DFT results

Pd9InSb2 (P-3m1, No. 164) by MACE-MPA-0 (machine-learned potential) => volume 16.7 A^3/atom
Sc3Ni2Ga (P4/mmm) by hybrid DFT (HSE06) => volume 16.8 A^3/atom
L21 ZrPd2In by DFT (LDA) => volume 16.9 A^3/atom
ordered Ga0.8Al0.2P0.8As0.2 (I-4m2, No. 119) by MS0 => volume 20.9 A^3/atom
ordered In0.6Al0.4P0.4Sb0.6 (R3m, No. 160), (0001) biaxial strain, ε = +1.5% by GAM => volume 31.1 A^3/atom
MgO2 (Pa-3) by r2SCAN+rVV10 => volume 9.3 A^3/atom
ordered HfTa0.5Nb0.5C2 (P2/m, No. 10) by vdW-DF2 => volume 12.5 A^3/atom
MgThI4Br2 (C2/m, No. 12) by rVV10 => volume 39.6 A^3/atom
VNi6Cd (P4/mmm, No. 123) by DFT (r2SCAN) => volume 11.6 A^3/atom
In2GaAlN4 (P-42m), -3% biaxial strain in the (001) plane by MS-B86bl => volume 12.9 A^3/atom
Ca3In6BiSb2 (C2/m, No. 12) by DFT (r2SCAN) => volume 27.4 A^3/atom
Mg3CaO4 (Cmmm, No. 65) by PET-MAD-S 1.6 (machine-learned potential) => volume 10.4 A^3/atom